We ran GGA-PBE on NaNbO3 (space group R3m) (+3.6% biaxial strain in the (11-20) plane, other dimensions held) and found that its ⟨d_NN⟩ is 2.006 Å, its minimum distance from Na to its nearest neighbors is 2.518 Å and its distance from sodium to the furthest atom in its first coordination sphere is 2.558 Å.
When gamma-Si3N4 (space group Fd-3m) (+1% biaxial strain in the (001) plane, other dimensions held) is calculated with GGA-PBE, the ⟨d_NN⟩ is 1.827 Å, the minimum distance from Si to its nearest neighbors is 1.800 Å and the distance from silicon to the furthest atom in its first coordination sphere is 1.907 Å.
We ran r²SCAN on CSi7 (space group P-43m) (-4.5% biaxial strain in the (001) plane, other dimensions held) and found that its ⟨d_NN⟩ is 2.062 Å, its minimum distance from C to its nearest neighbors is 1.944 Å and its distance from carbon to the furthest atom in its first coordination sphere is 1.944 Å.
When Cu2In (space group P63/mmc) (on the lattice of Ag2In) is calculated with GGA-PBEsol, the ⟨d_NN⟩ is 2.772 Å and the average Cu-site bond length (first coordination sphere) is 3.003 Å.
When a sheet of PtZrSSe3 (+1.5% biaxial strain in its plane) is calculated with GGA-PBEsol, the ⟨d_NN⟩ is 2.509 Å, the geometric thickness (center to center of the outermost atoms) is 3.262 Å, the minimum distance from Zr to its nearest neighbors is 2.500 Å and the distance from zirconium to the furthest atom in its first coordination sphere is 2.800 Å.
We ran GGA-PBEsol on H6HgZr (space group R-3m) (remark: doubtful) and found that its ⟨d_NN⟩ is 2.012 Å.
When O4TaTi (space group P-421m) (-2.25% biaxial strain in the (001) plane, other dimensions held) is calculated with r²SCAN, the ⟨d_NN⟩ is 1.944 Å, the minimum distance from Ti to its nearest neighbors is 1.931 Å and the distance from titanium to the furthest atom in its first coordination sphere is 2.078 Å.
We ran GGA-PBEsol on N2TiW (space group P-6m2) (on the lattice of HfWN2) and found that its ⟨d_NN⟩ is 2.186 Å and its avg. NN distance at the Ti site (6 neighbors) is 2.266 Å.
When FePSe3 (space group R-3) (-1.5% biaxial strain in the (0001) plane, other dimensions held) is calculated with PBE+D3(BJ) (remark: doubtful), the ⟨d_NN⟩ is 2.289 Å, the minimum distance from Fe to its nearest neighbors is 2.366 Å and the distance from iron to the furthest atom in its first coordination sphere is 2.384 Å.
We ran GGA-PBEsol on a 2D sheet of MoSe6W2 and found that its ⟨d_NN⟩ is 2.521 Å, its geometric thickness (center to center of the outermost atoms) is 3.343 Å, its cell parameter a is 5.668 Å and its avg. NN distance at the Se site (3 neighbors) is 2.522 Å.
We ran GGA-PBEsol on NiSbSe4 (space group P2/m) (+2.25% biaxial strain in the (001) plane, other dimensions held) and found that its ⟨d_NN⟩ is 2.502 Å, its minimum distance from Ni to its nearest neighbors is 2.443 Å and its distance from nickel to the furthest atom in its first coordination sphere is 2.466 Å.
When AgMo3 (space group P2/m) (+3% uniaxial strain along [100], other dimensions held) is calculated with LDA, the ⟨d_NN⟩ is 2.628 Å, the minimum distance from Mo to its nearest neighbors is 2.558 Å and the distance from molybdenum to the furthest atom in its first coordination sphere is 3.219 Å.
When D03 Fe3Si (on the lattice of Fe3Al) is calculated with GGA-PBEsol, the ⟨d_NN⟩ is 2.462 Å and the avg. NN distance at the Si site (8 neighbors) is 2.462 Å.
When a 2D sheet of PtS4Sn (+1% biaxial strain in its plane) is calculated with GGA-PBE, the ⟨d_NN⟩ is 2.447 Å, the geometric thickness (center to center of the outermost atoms) is 2.779 Å, the minimum distance from S to its nearest neighbors is 2.413 Å and the distance from sulfur to the furthest atom in its first coordination sphere is 2.598 Å.
We ran GGA-PBE on a 2D sheet of InSbSeTe2 (on the lattice of BiSbSeTe2) and found that its ⟨d_NN⟩ is 2.960 Å, its geometric thickness (center to center of the outermost atoms) is 6.740 Å and its avg. NN distance at the In site (6 neighbors) is 2.963 Å.
We ran GGA-PBEsol on Mg2STe3Zn2 (space group Pm) (+1.6% biaxial strain in the (001) plane, other dimensions held) and found that its ⟨d_NN⟩ is 2.574 Å, its minimum distance from Mg to its nearest neighbors is 2.508 Å and its distance from magnesium to the furthest atom in its first coordination sphere is 2.777 Å.